Simulation summary

DFT (LDA) run on C1 Hf2 N4 in P-3m1, +2% uniaxial strain along [0001] finished: E_strain = 4.040 meV/atom, σ_uniaxial (tensile > 0) = 5.662 GPa
PET-MAD-S 1.6+D3(BJ) (machine-learned potential) run on yttrium silver sulfide YAgS2 in P3m1 finished: bulk modulus = 66 GPa
PET-OMat-S (machine-learned potential) run on strontium platinum arsenide SrPtAs in P63/mmc finished: volume per atom = 24.2 A^3/atom
DFT-PBEsol run on intermetallic Pt3Cu5 in R-3m finished: lowest zone-centre optic mode frequency (negative when imaginary) = 67.76 cm-1, ab-plane electron-phonon resistivity at 300 K = 8.211 uOhm cm, ρph(300 K) along c = 8.066 uOhm cm, electron-phonon coupling constant λ = 0.199, conduction-electron mean free path at 300 K = 14.44 nm